DFT results

[PBEsol] MoO8VW2 (Cmmm) (remark: doubtful; without LO-TO splitting): highest phonon wavenumber at q = 0 (without LO–TO splitting) = 738 1/cm
[PBEsol] Pb7S5Se2 (P-1) (remark: doubtful: it relaxed to a cell whose proportions differ from the given one's by over 8%; without LO-TO splitting): highest phonon wavenumber at q = 0 (without LO–TO splitting) = 221 1/cm
[PBEsol] C2P2TiV3 (P3m1) (remark: without LO-TO splitting): highest phonon wavenumber at q = 0 (without LO–TO splitting) = 664 1/cm
[PBEsol] Ge2LaPd4 (P42/mnm) (remark: without LO-TO splitting): highest phonon wavenumber at q = 0 (without LO–TO splitting) = 232 1/cm
[PET-OMat-S (machine-learned potential)] Cu2HfSc3 (P4/mmm) (remark: without LO-TO splitting): highest phonon wavenumber at q = 0 (without LO–TO splitting) = 209 1/cm
[Stillinger-Weber (force field)] Cd3ZnS3Te (R3m) (remark: without LO-TO splitting): highest phonon wavenumber at q = 0 (without LO–TO splitting) = 402 1/cm
[PBEsol] AlCrMn (I4mm) (remark: without LO-TO splitting): highest phonon wavenumber at q = 0 (without LO–TO splitting) = 430 1/cm
[SevenNet-0 (machine-learned potential)] Nb4InC2P (P-6m2) (remark: without LO-TO splitting): highest phonon wavenumber at q = 0 (without LO–TO splitting) = 555 1/cm
[SevenNet-0 (machine-learned potential)] MoNb2TaW2 (Amm2) (remark: without LO-TO splitting): highest phonon wavenumber at q = 0 (without LO–TO splitting) = 190 1/cm
[PET-OMat-S (machine-learned potential)] Ge2NiPd2Ru (P42/nmc) (remark: without LO-TO splitting): highest phonon wavenumber at q = 0 (without LO–TO splitting) = 285 1/cm
[PBEsol] Mg2RhSi (P63/mmc) (remark: without LO-TO splitting): highest phonon wavenumber at q = 0 (without LO–TO splitting) = 365 1/cm
[PET-OMat-S (machine-learned potential)] CuMgPdZr (F-43m) (remark: without LO-TO splitting): highest phonon wavenumber at q = 0 (without LO–TO splitting) = 256 1/cm
[PBEsol] MgSrZn (P-6m2) (remark: without LO-TO splitting): highest phonon wavenumber at q = 0 (without LO–TO splitting) = 217 1/cm
[PBEsol] Cu2RhSc (I4/mmm) (remark: without LO-TO splitting): highest phonon wavenumber at q = 0 (without LO–TO splitting) = 261 1/cm
[PBEsol] CSi8Sn (Cm) (remark: without LO-TO splitting): highest phonon wavenumber at q = 0 (without LO–TO splitting) = 701 1/cm
[optPBE-vdW] IrPTe (P21/c) (remark: without LO-TO splitting): highest phonon wavenumber at q = 0 (without LO–TO splitting) = 406 1/cm